Computed values

Formula	Symmetry	System	Method	Result
mercurous tungstate (Hg$_{2}$WO$_{4}$)	Pc	-	r²SCAN with independent particles and HSE06's gap, at 589 nm	birefringence at 589 nm (if below the direct band gap) 0.541; n at 589 nm (for ħω < direct E$_{g}$) 2.50
W$_{2}$RuB$_{6}$	Cmcm	-	DFT (r2SCAN)	modulus of rigidity 259 GPa; Young's modulus 611 GPa
LiCaN	Pnma	-	DFT (r2SCAN)	volumetric mass density 2.39 g/cc; E$_{hull}$ (compound itself excluded from the hull) -38 meV atom⁻¹; cohesive energy 3.59 eV/atom
rock-salt magnesium sulfide	Fm$\bar{3}$m	temperature: 300	DFT (r2SCAN)	largest eigenvalue of κ$_{lat}$ (r2SCAN, phonon BTE, T = 300 K) 16.96 W m-1 K-1; isotopically pure average lattice thermal conductivity at 300 K (r2SCAN, BTE) 17.87 W m-1 K-1; four-phonon scattering fraction for heat-carrying modes at 300 K from the Boltzmann transport equation with r2SCAN 21.1 %; r2SCAN BTE mean free path Λ$_{50}$ at 50% thermal conductivity accumulation at 300 K 18.1 nm; lattice thermal conductivity κ$_{a}$ at 300 K from r2SCAN BTE calculations 16.96 W m-1 K-1; component of the lattice thermal conductivity tensor along b at 300 K (DFT-r2SCAN, BTE) 16.96 W m-1 K-1
ordered CaSn$_{0.5}$Ge$_{0.5}$O$_{3}$	R3	-	DFT (r2SCAN)	K$_{0}$ 147 GPa
Au2SnSb	P-6m2	-	DFT (r2SCAN)	volumetric mass density 11.22 g/cc; E$_{hull}$ (compound itself excluded from the hull) 21 meV atom⁻¹; cohesive energy 3.23 eV/atom; total DOS at the Fermi energy 0.41 per eV per atom
Cs2RbAsTe3	C2/c	(310) surface	r²SCAN+rVV10	E$_{surf}$ 0.29 J/m²
ordered Mg$_{0.5}$Zn$_{1.5}$NI	Pbca	-	hybrid DFT (HSE06)	calculated energy gap 3.07 eV